DFT results

With DFT (r2SCAN), we obtain for an O atom (bonded to 3 In and 1 Zn; 2.68 Å from the defect) at an O vacancy (charge 0; the missing O was bonded to 1 In and 2 Zn; nearest metals In at 1.2 Å, Zn at 2.3 Å, Zn at 2.4 Å, In at 3.0 Å and Zn at 3.1 Å) in amorphous mixed oxide of indium, gallium and zinc in the atomic proportions 2:1:3 (remark: such values missed their lab check; a learned potential made the glass; includes a lasting rearrangement of the glass) a ¹⁷O quadrupole coupling constant (C_Q) of 3.12 MHz and an asymmetry parameter η of the electric field gradient tensor of 0.48.